First-principles data

formula	symmetry	system	theory	cleavage energy [J m⁻²]
ScSbSe3	P2_1/m, #11	two-dimensional crystal, layer number N = 1	BEEF-vdW	0.19
ZrS2I2	P-1, #2	two-dimensional crystal, layer number N = 1	HSE06+D3	0.15
tantalum selenide TaSe3	P2_1/m, #11	two-dimensional crystal, layer number N = 1	r2SCAN+D3(BJ)	0.45
tin platinum sulfide Sn2PtS6	R-3, #148	two-dimensional crystal, number of layers: 2	HSE06+D3	0.25
InSiTe3	P-31m, #162	two-dimensional crystal, number of layers: 2	vdW-DF2	0.23
WMo2Se3Te3	Cm, #8	two-dimensional crystal, number of layers: 2	r2SCAN+D3(BJ)	0.45
platinum sulfide PtS2	Pbca, #61	two-dimensional crystal, number of layers: 4	r2SCAN+rVV10	0.41
Mo2SSe2Te	Cm, #8	two-dimensional crystal, layer number N = 1	r2SCAN+D3(BJ)	0.47